3C-SiC [F-43m], Cu on Si's site, 3C polytype, charge 0, spin 3/2, about Td symmetry, nucleus: Si with 4 C at 1.88 to 1.89 Å, 5.34 Å from the atom with the most spin, mean of 12 alike by DD-PBE0 on HSE06 geometries → Voronoi spin population of the atom -0.001 electrons
polar orthorhombic HfO2 [Pca2_1, #29], Mg–vacancy defect pair (Mg_Hf–Vac_O), charge -1, spin 1/2, on the O site with 3 Hf at a mean 2.10 Å, about C1 symmetry, nucleus: Hf with 6 O at 2.02 to 2.20 Å, with the most spin by HSE06 (remark: the electron may be partly the host's own) → Voronoi spin population of the atom 0.253 electrons, PAW-sphere s spin population of the atom 0.005 electrons, net p-electron spin within the atom's projector augmented-wave sphere 0.006 electrons, d-projected spin magnetization within the atom's PAW sphere 0.111 electrons
low quartz (SiO2), Al–S defect pair (Al_Si–S_O), charge +2, spin 1/2, about C1 symmetry, nucleus: S with 1 O at 1.58 Å and 1 Si at 2.35 Å, part of the defect and with the most spin by HSE06 → Voronoi spin population of the atom 0.727 electrons, PAW-sphere s spin population of the atom 0.018 electrons, net p-electron spin within the atom's projector augmented-wave sphere 0.466 electrons, d-projected spin magnetization within the atom's PAW sphere 0.006 electrons
HfZrO4 [Pc], F on O's site next to W on Hf's site, polar orthorhombic phase, Hf and Zr in alternate (001) planes, charge +1, spin 1, on the O site with 2 Hf and 1 Zr at a mean 2.11 Å, about C1 symmetry, nucleus: F with 1 W at 2.14 Å, 1 Hf at 2.29 Å and 1 Zr at 2.31 Å, part of the defect, 2.14 Å from the atom with the most spin by HSE06 → Voronoi spin population of the atom 0.056 electrons, net p-electron spin within the atom's projector augmented-wave sphere 0.007 electrons